Computed values

## amorphous phase of InGaZnO4 (270 K/ps quench), O atom (bonded to 1 In and 2 Ga; 2.89 Å from the defect) at interstitial H (charge +1; as a hydroxyl; nearest metals Ga at 2.3 Å, Ga at 2.5 Å, In at 3.2 Å, Ga at 3.4 Å and In at 3.5 Å)
r2SCAN meta-GGA results
remark: not checked against measurements; a learned potential made the glass; includes a lasting rearrangement of the glass; without the cell's charged background, about 0.2 eV higher per unit of positive charge; with the core hole its sign may differ
ΔEB(O 1s, initial state) with respect to the pristine-film O average: 0.56 eV
O 1s binding energy shift without final-state effects, relative to the same atom in the absence of the defect: -0.05 eV

## dried amorphous SiO2, with strained, exposed Si and 1.4 free OH per nm², N atom (in C9H24N3Zr; bonded to 2 C and Zr, and to Si of the surface) of reacted Zr(NEtMe)4 (split into C9H24N3Zr (on O and Si) and C3H8N (on Si)), coverage 0.69 per nm²
PBEsol ΔSCF on r²SCAN+rVV10 geometries results
remark: its lab check passed, but had no case like this; one small patch, and a learned potential made the glass; the surface is metastable, as it has a lower form; other products may be lower
N 1s core-level binding energy (CLBE, from the surface's pre-adsorption vacuum level, aligned to one measured peak): 404.79 eV

## amorphous In-Ga-Zn-O (In:Ga:Zn = 1:2:1), In atom (neighbours O at 2.09, 2.13, 2.14, 2.20 and 2.27 Å; nearest metal Zn at 3.22 Å; 3.78 Å from the defect) at an O vacancy (charge +1; the missing O was bonded to 3 In and 1 Ga; nearest metals In at 2.4 Å, In at 2.4 Å, In at 2.6 Å, Ga at 2.9 Å and Zn at 3.1 Å)
r2SCAN meta-GGA results
remark: a learned potential made the glass; it may ionize in a larger cell; this form is never the stable one in HSE06
s-orbital spin population in the atom's PAW sphere: 0.004 electrons
p-projected spin density integrated over the atomic PAW sphere: 0.000 electrons
net spin of d character in the atom's projector augmented-wave sphere: 0.000 electrons

## GaMe3 adsorbed on aminated monoclinic HfO2(001), with 3.8 bridging NH2 and 3.8 bridging OH per nm², adsorbed as the whole molecule, 0.95 per square nanometre
r²SCAN+rVV10 results
remark: not checked against measurements; the surface is metastable, as it has a lower form
electronic adsorption energy ΔE_ads, exothermic negative: -1.09 eV